First-principles data

PbThTe₃ (Fddd) (temperature: 300) was studied in Boltzmann equation in r2SCAN, where its r2SCAN BTE lattice thermal conductivity at 300 K, averaged over x, y and z equals 0.64 W/(m·K), its smallest principal value of the lattice thermal conductivity tensor at 300 K from the Boltzmann transport equation with r²SCAN equals 0.48 W/(m·K) and its relative coherence contribution to the lattice thermal conductivity at 300 K (BTE, r2SCAN) equals 15.47 %.
Within r2SCAN meta-GGA, CoNi₃Be₅ (P3m1) is found to have a ρ of 6.02 g/cm^3, an energy relative to the most stable decomposition products of 50 meV per atom, an E_coh of 4.53 eV per atom and a N(EF) of 0.32 per eV per atom.
Ti₃Nb₃Sb₂ (R32) was studied in r2SCAN+rVV10, where its enthalpy of formation equals -0.42 eV per atom.
Within r2SCAN+rVV10, ZnGa₂Te₂Se₂ (C2) is found to have a calculated energy gap of 1.27 eV.
the Zn₂Ni₃O₈(210) surface (P4₃32) (no spin) was studied in r2SCAN+U, where its E_surf equals 1.40 J/m2.
TiGe₂O₆ (P-31m) was studied in r2SCAN meta-GGA, where its ρ equals 5.57 g/cm^3, its energy relative to the most stable decomposition products equals 68 meV per atom and its E_coh equals 5.53 eV per atom.
The (111) surface of Au3Ge5P6 (I-43m) was studied in r2SCAN+rVV10 (remark: may be polar), where its E_surf equals 0.99 J/m2.
Within r2SCAN meta-GGA, Sc₂TeS (R3m) is found to have a cell volume per atom of 21.1 A^3/atom.
half-Heusler niobium iron antimonide was studied in phonons at Γ and the response to a field (r2SCAN), where its relative permittivity εr (static, AMSET input) equals 40.9 and its effective polar optical phonon energy equals 44 meV.
As measured, LiAlSi2O6 (C2/c) has a thermal conductivity of 5.65 W/(m K) (spodumene, 298 K, natural). Within Boltzmann equation in PET-MAD, on a structure that the potential relaxed and DFT didn't, LiAlSi₂O₆ (C2/c) (temperature: 300) is found to have a τ_4ph⁻¹/τ_tot⁻¹ for heat-carrying phonons at T = 300 K (machine-learned potential, Boltzmann equation) of 11.7 %, a MLIP-BTE mean free path Λ50 at 50% thermal conductivity accumulation at 300 K of 8.1 nm, a κ_lat (a axis, 300 K, MLIP-BTE) of 3.83 W/(m·K), a b-axis lattice thermal conductivity at 300 K (machine-learned interatomic potential, phonon BTE) of 4.20 W/(m·K) and a κph ∥ c (300 K, BTE, ML potential) of 6.90 W/(m·K).
the Os₄AlSi₃(110) surface (P4/mmm) was studied in DFT (PBEsol), where its WF equals 5.13 eV.
FeCrO₃ (R-3) was studied in HSE06 hybrid DFT, where its thermal-conductivity-weighted median phonon mean free path at 300 K from HSE06 BTE calculations equals 59.1 nm and its four-phonon scattering fraction for heat-carrying phonons at 300 K (BTE, HSE06) equals 4.8 %.
Within DFT (PBEsol), Hf₂TiPt₃Zn₃ (Cmcm) is found to have a cell volume per atom of 16.2 A^3/atom.
delafossite copper indium oxide was studied in r2SCAN+U, where its ρ equals 6.37 g/cm^3 and its energy relative to the most stable decomposition products equals 10 meV per atom.
Within G0W0 with spin-orbit coupling, NaBi₄Mg₂O₄F₉ (C2/c) is found to have a calculated energy gap of 4.77 eV.
Ca₄CdO₅ (I4/m) was studied in r2SCAN meta-GGA, where its splitting between the lowest and next conduction bands at the conduction band minimum equals 2.62 eV, its minimum splitting between the top two valence bands near the VBM equals 0.23 eV, its smallest principal effective mass of holes equals 0.72 m₀, its largest principal effective mass of holes equals 18.4 m₀, its magnitude of the exchange splitting of the valence band edge equals 0.00 eV and its separation ΔE between the top valence band and the next lower band at the hole band edge equals 0.42 eV.
Within Boltzmann equation in r2SCAN, Ta7O16(BO3) (Pm) (temperature: 300) is found to have a r2SCAN BTE lattice thermal conductivity at 300 K, averaged over x, y and z of 3.52 W/(m·K), a minimum over directions of the r2SCAN lattice thermal conductivity (LTC) at 300 K of 1.34 W/(m·K), a r2SCAN anisotropy ratio (max/min) of the lattice thermal conductivity κL at 300 K of 5.6, a mean phonon Γ/ω (r2SCAN, 300 K) of 4.8 % and a relative coherence contribution to the lattice thermal conductivity at 300 K (BTE, r2SCAN) of 24.13 %.
Within r2SCAN meta-GGA, the MnCo₃(110) surface (Cmmm) is found to have an E_surf of 2.60 J/m2.
Ag2Ni3Mn3FePd(AsO4)2(PO4)4 (C2) was studied in r2SCAN meta-GGA, where its bulk modulus B0 equals 126 GPa.
Within r2SCAN meta-GGA, CaMnSiS₄ (I222) is found to have a cell volume per atom of 22.3 A^3/atom.
Within r2SCAN+rVV10, CdZnAs₄ (F222) (temperature: 300) is found to have a maximum directional lattice thermal conductivity at 300 K from the Boltzmann transport equation with r2SCAN of 4.79 W/(m·K), a Tr(κL)/3 of the isotopically pure material at 300 K (BTE, r2SCAN functional) of 3.78 W/(m·K), a four-phonon contribution to the total scattering rate of heat-carrying phonons at 300 K (BTE, r2SCAN) of 8.5 %, a cutoff MFP giving half of the total lattice thermal conductivity at 300 K by the BTE with the r2SCAN meta-GGA of 63.1 nm, a κph,a (300 K, r2SCAN BTE) of 3.06 W/(m·K) and a κph(300 K) parallel to b from the Peierls–Boltzmann equation at the r²SCAN level of 3.42 W/(m·K).
Within r2SCAN meta-GGA, Zr₃Mo₃SiC₅ (P6₃mc) is found to have a cell volume per atom of 12.3 A^3/atom.
CdZnP₄ (C2) was studied in HSEsol, where its calculated energy gap equals 1.98 eV.
Si₄As₂O₁₁ (P1) was studied in r2SCAN meta-GGA, where its enthalpy of formation equals -2.47 eV per atom.
Within HSE06 hybrid DFT, MgCd₄Se₅ (I-4) is found to have a calculated energy gap of 1.94 eV.
Within HSE06 hybrid DFT, HfZrTa₂O₉ (C2/m) is found to have a κph(300 K) along a from HSE06 Boltzmann transport calculations of 3.53 W/(m·K), a κL along b at 300 K (BTE, HSE06) of 6.61 W/(m·K), a component of the lattice thermal conductivity tensor along c at 300 K (DFT-HSE06, BTE) of 2.57 W/(m·K), a thermal-conductivity-weighted median phonon mean free path at 300 K from HSE06 BTE calculations of 13.4 nm, a HSE06-BTE average κ_lat at 300 K with no isotope scattering of 4.26 W/(m·K) and a four-phonon scattering fraction for heat-carrying phonons at 300 K (BTE, HSE06) of 11.5 %.
Within isotropic Eliashberg theory in PBEsol, WMo₃Re₄ (Pmm2) is found to have a superconducting transition temperature from isotropic Eliashberg theory of 15.8 K.
Within r2SCAN meta-GGA, disilicon carbide (P4₂/ncm) is found to have a modulus of rigidity of 105 GPa and a Young's modulus of 256 GPa.
Within r2SCAN meta-GGA, Mn4Co4SbAs3 (P-43m) is found to have a bulk modulus B0 of 115 GPa.
Within Boltzmann equation in r2SCAN, ZnGa₂SnP₄ (I-4) (temperature: 300) is found to have a Tr(κL)/3 (r2SCAN, T = 300 K) of 48.0 W/(m·K), a smallest principal value of the lattice thermal conductivity tensor at 300 K from the Boltzmann transport equation with r²SCAN of 46.76 W/(m·K), a κL,max/κL,min at 300 K (r2SCAN, BTE) of 1.04, a mean relative phonon linewidth at 300 K (BTE, r2SCAN) of 0.46 % and a relative coherence contribution to the lattice thermal conductivity at 300 K (BTE, r2SCAN) of 0.16 %.
the Pb₂BiIn₃S₈(001) surface (C2/m) was studied in r2SCAN meta-GGA, where its E_surf equals 0.17 J/m2.
HgCdAs₂P₂ (P4₁) was studied in r2SCAN meta-GGA, where its bulk modulus B0 equals 55 GPa.